Calculated properties

Hf(NH3)CpCl3 adsorbed on Hf/N-terminated HfN(100) / rev-vdW-DF2 (remark: an adsorbate's ring lies on the surface, and has nearly left its metal) / shortest adsorbate-to-substrate Hf–N bond distance 2.22 Å / nearest-neighbor distance from adsorbate Hf to surface Hf 3.03 Å / shortest adsorbate-to-substrate C–Hf bond distance 2.38 Å / shortest adsorbate-to-substrate Cl–Hf bond distance 2.60 Å / maximum C–C bond distance in the adsorbate 1.49 Å / Hf–C bond distance in the adsorbate 2.52 Å